## low-density a-InGaZnO4 (ρ = 4.75 g/cm³), Ga atom (bonded to 4 O; 3.06 Å from the defect) at interstitial H (charge -1; as a hydroxyl; nearest metals Ga at 2.4 Å, In at 2.5 Å, In at 2.6 Å, In at 2.8 Å and Ga at 3.0 Å)
r²SCAN results
remark: such values missed their lab check; a learned potential made the glass; it may ionize in a larger cell; metals trap two of the electrons, and in HSE06 such forms are almost never as stable as charge +1
quadrupole coupling C_Q of ⁷¹Ga: 16.8 MHz
field-gradient asymmetry η: 0.75